monoclinic ZrO2 (P21/c), F on O's site next to Hf on Zr's site, charge +1, on the O site with 3 Zr at 2.05 to 2.16 Å, atom: O with 1 Hf at 2.07 Å and 3 Zr at 2.16 to 2.29 Å, 2.1 Å from the defect / PBEsol ΔSCF on r2SCAN geometries (remark: such values missed their lab check) / O 1s XPS chemical shift vs. the equivalent site in the defect-free crystal: 0.36 eV / O 1s BE shift referenced to the mean over O sites in the pristine host: 0.59 eV